First-principles data

| Compound | Space group | System | Theory | Result |
|---|---|---|---|---|
| strontium vanadium oxide (SrV<sub>2</sub>O<sub>6</sub>) | Pnma | XPS Sr 3d5/2 signal | HSE06 | binding energy below the valence band edge 128.98 eV |
| Sr<sub>3</sub>GeO | Pnma | XPS O 1s signal | HSE06 | binding energy below the valence band edge 529.04 eV |
| Ba4ZrTi3O12 | I4mm | O 1s core level, reference: IrO2, in space group 136 | r2SCAN | binding energy below the valence band edge 527.69 eV; chemical shift of the core level -2.31 eV; initial-state contribution to the binding energy shift -3.45 eV; final-state screening contribution to the chemical shift 1.14 eV |
| Mo<sub>2</sub>SeS<sub>3</sub> | P3m1 | XPS Se 3d signal, reference: 2H-NbSe2, in space group 194 | r2SCAN | binding energy below the valence band edge 54.09 eV; chemical shift of the core level 0.99 eV; initial-state contribution to the binding energy shift 0.67 eV; final-state screening contribution to the chemical shift 0.32 eV |
| wolframite-type ScNbO4 | P2/c | Sc 2p3/2 core level | HSE06 | binding energy below the valence band edge 397.93 eV |
| Mg2SnSiP4 | I-4 | Sn 3d core level, reference: white tin, in space group 141 | r2SCAN | binding energy below the valence band edge 485.11 eV; chemical shift of the core level 0.21 eV; initial-state contribution to the binding energy shift -0.54 eV; final-state screening contribution to the chemical shift 0.76 eV |
| SrNiO3 | P63mc | Ni 2p3/2 core level | r2SCAN+U | binding energy below the valence band edge 857.75 eV |
| tetragonal scheelite BiVO4 | I41/a | Bi 4f7/2 core level | HSE06 | binding energy below the valence band edge 155.57 eV |
| CeYAsO2 | I4mm | As 3d core level, reference: arsenic, in space group 166 | r2SCAN | binding energy below the valence band edge 39.13 eV; chemical shift of the core level -2.57 eV; initial-state contribution to the binding energy shift -2.34 eV; final-state screening contribution to the chemical shift -0.23 eV |
| scheelite-type MoCaO<sub>4</sub> | - | XPS Ca 2p3/2 signal | HSE06 | binding energy below the valence band edge 342.81 eV |
| B6O | R-3m | O 1s core level | HSE06 | binding energy below the valence band edge 531.57 eV |
| Y2(CN2)3 | C2/m | Y 3d core level, reference: yttrium, in space group 194 | r2SCAN | binding energy below the valence band edge 156.53 eV; chemical shift of the core level 0.73 eV; initial-state contribution to the binding energy shift -1.37 eV; final-state screening contribution to the chemical shift 2.10 eV |
| M-type TaGdO<sub>4</sub> | C2/c | XPS Ta 4f signal, reference: tantalum, in space group 229 | r2SCAN | binding energy below the valence band edge 23.28 eV; chemical shift of the core level 1.68 eV; initial-state contribution to the binding energy shift -0.24 eV; final-state screening contribution to the chemical shift 1.91 eV |
| ZrP<sub>2</sub>S<sub>6</sub> | P4<sub>2</sub>/m | XPS Zr 3d5/2 signal | HSE06 | binding energy below the valence band edge 179.29 eV |
| YInO3 | P63cm | Y 3d5/2 core level | HSE06 | binding energy below the valence band edge 153.16 eV |
| Zn<sub>3</sub>Se<sub>2</sub>S | Cc | XPS S 2p3/2 signal | HSE06 | binding energy below the valence band edge 160.64 eV |
| zinc indium gallium oxide (ZnInGaO<sub>4</sub>) | R3m | XPS Ga 2p signal, reference: gallium, in space group 64 | r2SCAN | binding energy below the valence band edge 1115.90 eV; chemical shift of the core level -0.50 eV; initial-state contribution to the binding energy shift -2.60 eV; final-state screening contribution to the chemical shift 2.10 eV |
| Ag<sub>2</sub>SrP<sub>4</sub>O<sub>12</sub> | P4/nbm | XPS O 1s signal, reference: IrO2, in space group 136 | r2SCAN | binding energy below the valence band edge 531.13 eV; chemical shift of the core level 1.13 eV; initial-state contribution to the binding energy shift -1.67 eV; final-state screening contribution to the chemical shift 2.80 eV |
| Ge<sub>4</sub>SeS<sub>3</sub> | P-1 | XPS Se 3d5/2 signal | HSE06 | binding energy below the valence band edge 53.04 eV |
| yttrium scandium oxide (YScO<sub>3</sub>) | Ibca | XPS Y 3d signal, reference: yttrium, in space group 194 | r2SCAN | binding energy below the valence band edge 154.35 eV; chemical shift of the core level -1.45 eV; initial-state contribution to the binding energy shift -3.87 eV; final-state screening contribution to the chemical shift 2.42 eV |
| cadmium zinc telluride (CdZnTe<sub>2</sub>) | P-4m2 | XPS Zn 2p signal, reference: zinc, in space group 194 | r2SCAN | binding energy below the valence band edge 1021.59 eV; chemical shift of the core level -0.21 eV; initial-state contribution to the binding energy shift -1.12 eV; final-state screening contribution to the chemical shift 0.92 eV |
| C<sub>4</sub>H<sub>6</sub>PtS<sub>6</sub> | P2<sub>1</sub>/c | XPS S 2p signal, reference: 2H-TaS2, in space group 194 | r2SCAN | binding energy below the valence band edge 163.20 eV; chemical shift of the core level 2.39 eV; initial-state contribution to the binding energy shift 1.44 eV; final-state screening contribution to the chemical shift 0.94 eV |
| zirconium sulfide (ZrS<sub>2</sub>) | P6<sub>3</sub>mc | XPS Zr 3d signal, reference: zirconium, in space group 194 | r2SCAN | binding energy below the valence band edge 180.32 eV; chemical shift of the core level 1.52 eV; initial-state contribution to the binding energy shift 0.42 eV; final-state screening contribution to the chemical shift 1.10 eV |
| SrY2O4 | Pnma | O 1s core level, reference: IrO2, in space group 136 | r2SCAN | binding energy below the valence band edge 527.51 eV; chemical shift of the core level -2.49 eV; initial-state contribution to the binding energy shift -4.10 eV; final-state screening contribution to the chemical shift 1.61 eV |